Computed values

When the mean spectrum of 8 random O atoms in amorphous In-Ga oxide (In:Ga = 3:1) (defect-free, quenched sample 3, 1 eV broadening, energy scale calibrated to ZnO's measured peak) is calculated with r2SCAN with a full core hole (remark: not checked against measurements; a learned potential made the glass), the maximum cross-section σ_max of the 1st of 2 O K-edge absorption peaks is 1.03 Mb and the oxygen K-edge photoabsorption cross section at peak 2 of 2 is 0.67 Mb. When a single gas-phase pair of neutral Cl and V atoms (lowest electronic state found, unrestricted calculation) is calculated with scalar-relativistic r2SCAN, the ⟨S²⟩ value at R = 0.5 Å is 2.01, the ⟨S²⟩ value at R = 0.6 Å is 2.01, the ⟨S²⟩ value at R = 0.7 Å is 2.01, the ⟨S²⟩ value at R = 0.8 Å is 6.00, the ⟨S²⟩ value at R = 0.9 Å is 6.01 and the ⟨S²⟩ value at R = 1 Å is 6.01. We ran DFT-r2SCAN on an O atom (of a hydroxyl; neighbours Zn at 1.96 Å (which has 4 O), In at 2.13 Å (5 O); H at 0.979 Å; 0.98 Å from the defect) at interstitial H (charge +1; as a hydroxyl; nearest metals Zn at 2.3 Å, In at 2.5 Å, Zn at 2.6 Å, In at 2.7 Å and Zn at 3.2 Å) in amorphous In-Ga-Zn oxide (In:Ga:Zn = 1:1:2) (remark: such values missed their lab check; a learned potential made the glass; the sign means little, as η is near 1) and found that its ¹⁷O quadrupolar coupling constant C_Q is -5.45 MHz and its electric field gradient asymmetry parameter is 0.96. We ran DFT-HSE06 on an interstitial O atom (O_i) in beta-silicon nitride (charge state +1, total spin 1/2, approximate point group C1) and found that its total nitrogen spin population is 0.76 electrons, its total oxygen spin population is 0.22 electrons and its total silicon spin population is 0.02 electrons. We ran PBEsol on rescaled r2SCAN geometries on a freestanding 2.41 nm (0001) film of WC (tungsten carbide) (P-6m2) (17 atomic planes, both outermost planes W, [1-100] transport at 300 K) (remark: not checked against measurements) and found that its ballistic-limit G/W is 10.9 G₀/nm, its ballistic conductance per unit area is 0.352 ×10¹⁵ S/m², its (G_bal/A)/(G_bal/A)_bulk is 1.16 and its CRTA conductivity divided by the bulk value at identical τ is 1.16. When tungsten cluster containing 6 atoms, supported on platinum(111) (unreacted with the surface) is calculated with DFT-PBEsol (remark: the same calculation in r2SCAN+rVV10 missed its lab check; rests on an intact structure that is metastable against reacting with the surface), the energy of the heaped or upright form less the flat-lying form is 0.21 eV. We ran HISS on an O vacancy near the interface of amorphous SiO2 on amorphous InGaZnO4 (1.3 Å into the amorphous InGaZnO4 from interface 1, total charge +1, reaction: H in the O vacancy → the vacancy + H on a nearby anion) (remark: one path at one site in one model; not checked against measurements) and found that its Ea (forward) is 1.81 eV. We ran r2SCAN+rVV10//rev-vdW-DF2 on SiOC(CH3)(CHC(CH3)(O)) on the Co/Si termination of CoSi(100) (remark: the same calculation in rev-vdW-DF2 missed its lab check; some starts fell apart, so it may be short-lived; the slab's lower magnetic state isn't used) and found that its formation energy ΔEf with respect to gaseous CH4, H2O, SiH4 and H2 is 3.72 eV. When an interstitial O2 molecule in a-InGaZnO of composition In:Ga:Zn = 2:1:1 (avg. of sites next to voids, EC − EF = 0, ref. O2(g)) is calculated with DFT-HSE06 (remark: a learned potential made the glass; not checked against measurements, and a related check on crystals missed; without dispersion), the E_form, charge state 0 is 1.13 eV, the E_form, charge state -1 is 0.54 eV and the E_form, charge state -2 is 0.09 eV. When gas-phase ligand exchange between Ir(acac)(CO)2 and SiH2Cl2 forming IrCl(CO)2 and SiH2ClOC(CH3)(CHC(CH3)(O)) (acac: acetylacetonate) is calculated with r2SCAN-D4//ωB97X-D3(BJ) (remark: not checked against measurements), the enthalpy change of the reaction at 298 K is 100.7 kJ mol⁻¹. We ran PBEsol ΔSCF on r2SCAN+rVV10 geometries on an F atom (bonded to C; F-C 1.35 Å; one of 2 alike) of gaseous hexafluorobutadiene (C4F6) (single molecule in vacuum) and found that its F 1s BE (vs. E_vac, one-point calibration to experiment) is 693.70 eV and its F 1s binding energy shift relative to F bonded to H in gas-phase HF is -0.61 eV. When the gas-phase dissociative ionization e⁻ + Mn(allyl)2 → Mn(allyl) + allyl⁺ + 2 e⁻ is calculated with ωB97M-V//ωB97X-D3(BJ) (remark: not checked against measurements; a ground state's spin is unsure), the 0 K thermochemical limit for the reaction is 10.24 eV. We ran r2SCAN-D4//ωB97X-D3(BJ) on the gas-phase dissociation AlCl3(NMe3) → AlCl3 + NMe3 (remark: not checked against measurements) and found that its 0 K bond dissociation energy is 1.85 eV. When V_O near the interface of orthorhombic Hf0.5Zr0.5O2 with its (100) face on amorphous Al2O3 (0.0 Å from interface 1 in a-Al2O3, coordinated by 2 Al, 1 Hf and 1 Zr) is calculated with DFT-r2SCAN (remark: one site in one model; a lower structure may be missing; the same calculation in HSE06 missed its lab check), the CTL (+2/+1) relative to the o-Hf0.5Zr0.5O2 VBM is 3.41 eV. When Pb on Ge's site in zinc-blende GeSi (F-43m) (ordered model, neutral) is calculated with DFT-HSE06, the distance between Pb and its 4 nearest Si neighbours is 2.57 angstrom and the spring constant along the Pb–Si axis for each of the 4 nearest Si atoms is 7.8 eV/Å². When IrI3/IrAl(110) with mixed Al/Ir termination is calculated with RPBE//rev-vdW-DF2 (remark: the same calculation in rev-vdW-DF2 missed its lab check on binding energies; some starts fell apart, so it may be short-lived), the G_ads (harmonic), 10 Pa, 200 °C is -2.42 eV, the G_ads (harmonic), 10 Pa, 300 °C is -2.12 eV and the G_ads (harmonic), 10 Pa, 400 °C is -1.82 eV.